First-principles data

Gallium substituting for silicon (Ga_Si) in cubic perovskite SrSiO₃ (substitution level 1/8) was studied in PBEsol, where its calculated maximum bandgap in the neighbourhood of the Fermi energy equals 2.938 eV and its calculated energy gap between occupied and unoccupied states equals 0.000 eV.
Within LDA, the IrSbS(100) surface (#31) (7.7 Å slab) is found to have a work function of 5.2 eV.
the Hf₄N₃(100) surface (#139) (6.8 Å slab) was studied in PBE, where its work function equals 2.8 eV.
the BaSrCuO₃(100) surface (#59) (7.4 Å slab) was studied in PBE, where its surface energy equals 0.9 J m-2.
Within PET-OMAD-S (machine-learned potential), a 2D sheet of In₆TeS₂Se₃ (remark: doubtful: the cell and its end members may not have kept one structure) is found to have a mixing energy relative to isostructural In₂TeSe and In₂SSe sheets of -7.435 meV per atom.
The (11-20) surface of KSrCO3F (P-6m2) (5.2 Å film) was studied in r2SCAN, where its surface energy equals 0.5 J m-2.
Within LDA, a neutral selenium vacancy (V_Se) in 2H-WSe₂ (#194) (24 atoms per supercell) is found to have a calculated maximum bandgap in the neighbourhood of the Fermi energy of 0.480 eV and a calculated energy gap between occupied and unoccupied states of 0.480 eV. In the lab, undoped WSe2 (layer-type, P63/mmc) shows a band gap of 1.2 eV.
the wurtzite InN(10-10) surface (#186) (6.2 Å slab) was studied in PBE, where its electron affinity χ equals 4.5 eV. As measured, InN (P63mc) has an electron affinity of 5.7 eV.
In substituting for Cd in Mg2CdPAs (P3m1) (1 in 6) was studied in PBE, where its substitution energy equals 0.6 eV.
Within PBEsol, Ti substituting for Ga (site 3 of 3) in Ga3Al3P2As4 (P3m1) (1 in 9) (remark: doubtful) is found to have a cell spin magnetic moment of 1 μ_B.
Within r2SCAN, Al₂NP (#160) is found to have a lattice constant a of 3.458 angstrom and a cell parameter along the c axis of 17.35 angstrom.
Within PBEsol, neutral interstitial hydrogen (Hᵢ) in ordered GaAs₀.₅Sb₀.₅ (#160) (32 atoms per supercell) is found to have an electronic density of states near the Fermi level (within about 0.4 eV) of 0.110 states/eV per atom.
Within PBE, orthorhombic YNiO₃ is found to have a largest local magnetic moment (spin contribution) of 0.752 μ_B. In the lab, YNiO3 (monoclinic perovskite, P21/c) shows an ordered moment of 1.4 μB (for Ni, Ni2+ site of charge-disproportionated structure).
Arsenic substituting for silicon (As_Si) in HfPdSi (#62) (As doping level: 12.5%) was studied in revPBE, where its calculated energy gap between occupied and unoccupied states equals 0.000 eV.
Within PW91, the C40 NbSi₂(0001) surface (#180) (10.9 Å slab) (remark: doubtful: it includes the strain energy of another functional's geometry) is found to have a surface energy of 2.2 J m-2.
the ordered PbSe₀.₈Te₀.₂(100) surface (#12) (18.9 Å slab) was studied in optB86b-vdW (remark: doubtful: it includes the strain energy of another functional's geometry), where its surface energy equals 0.6 J m-2.
Within PBEsol, ordered CsBr₀.₂₅Cl₀.₇₅ (#229) is found to have an E_form of -2.0 eV/atom.
Within PBE, AlGaPAs (Cm) is found to have a largest normal-mode wavenumber at the simulation cell's Brillouin-zone center of 404.5 1/cm and a ΔH_mix relative to Ga₂PAs (P3m1) and Al₂PAs (P3m1) of 6.006 meV per atom.
ordered Mg₀.₅Cd₀.₅S (#160) was studied in HSE06@PBE, where its calculated band-gap energy equals 2.8 eV.
the TiWO₅(100) surface (#31) (3.8 Å slab) was studied in r2SCAN, where its ionization potential (IP) equals 7.2 eV.
A 2D sheet of GeBi₂Te₄ (at an in-plane biaxial strain of +1%) was studied in r2SCAN, where its ionization potential (IP) equals 5.4 eV.
Gold substituting for platinum (Au_Pt) (site 2 of 8) in ordered PtGe₀.₅Si₀.₅ (#6) (substitution level 1/16) was studied in r2SCAN (remark: doubtful: it includes the strain energy of another functional's geometry), where its substitution energy equals 1.7 eV.
Within SevenNet-0 (machine-learned potential), oxygen substituting for nitrogen (O_N) in TiN (#194) (substitution level 1/18) is found to have a substitution energy of -1.8 eV.
A neutral phosphorus antisite on the germanium site (P_Ge) in chalcopyrite ZnGeP₂ (#122) (32 atoms per supercell) was studied in r2SCAN, where its average outward relaxation of the first-neighbor shell around the defect equals -0.041 angstrom and its maximum host-atom displacement equals 0.060 angstrom.